Computed values

single H2S molecule on freestanding graphene with a pore formed by removing two fused rings (ten carbons) and capping each of the 8 edge atoms with one H by transition-state theory on RPBE-D3(0) on r2SCAN+rVV10 geometries (remark: not checked against measurements; a lower path may be missing; rough, by a factor of ten or more; no tunnelling) => log10 of the rate of crossing the barrier through the sheet in s⁻¹ (per opening, from the gas at 1 bar, 25 °C) 4.0, log10 of the rate of crossing the barrier through the sheet in s⁻¹ (per opening, from the gas at 1 bar, 400 °C) 4.8